According to PBE, BaMg2P2 (P-3m1) has a formation energy of -0.97 eV atom⁻¹.

According to r2SCAN, YPtZn2 (Cmcm) has a crystal density of 9.39 g/cm3, a decomposition energy ΔEd (compound minus competing phases) of 27 meV per atom, a cohesive energy of 3.97 eV atom⁻¹ and a density of states at the Fermi energy of 0.47 per eV per atom.

At the r2SCAN level, CrIrO4 (Pmmm) shows a largest atomic magnetic moment of 2.00 μ_B, a saturation magnetic polarisation Js of 0.32 T, an abs((N_↑ − N_↓)/(N_↑ + N_↓)) at EF of 16 % and an energy gain of the FM state over the most stable alternative spin configuration of 90 meV per magnetic atom.

At the HSE06 level, YSn2IF6 (R-3m) shows a calculated band gap Eg of 3.41 eV.

At the r2SCAN level, ScPtP (Pnma) shows a crystal density of 9.50 g/cm3, a decomposition energy ΔEd (compound minus competing phases) of -10 meV per atom, a cohesive energy of 5.72 eV atom⁻¹ and a density of states at the Fermi energy of 0.05 per eV per atom.

Experimentally, FeNb2O6 (Pbcn) has an ordered moment of 3.87 μB (for Fe, 4.2 K). According to PBE, FeNb2O6 (P4_2/mnm) has a largest atomic magnetic moment of 3.37 μ_B, a saturation magnetic polarisation Js of 0.00 T and an energy gain of the FM state over the most stable alternative spin configuration of -3 meV per magnetic atom.

According to r2SCAN, Pd6Ge2P (P-6) has a net magnetic moment μ of 0.00 Bohr magnetons per atom.

At the r2SCAN level, TlSnI3 (Imma) shows a net magnetic moment μ of 0.00 Bohr magnetons per atom.

At the PBE level, K2HgTe2 (Ibam) shows a cell volume per atom of 40.2 A^3/atom.

According to r2SCAN, TaAlB4 (P6/mmm) has a formation energy of -0.38 eV atom⁻¹.

At the r2SCAN level, ordered Hf0.5Zr0.5Ni2Si2 (P4/mmm) (species: O2) shows a negative of the reaction energy for O2 uptake of 9.42 eV per molecule and a first-step gravimetric O2 capacity of 5.2 %.

At the PBE level, BaPdSn3 (I4mm) shows a cell volume per atom of 27.9 A^3/atom.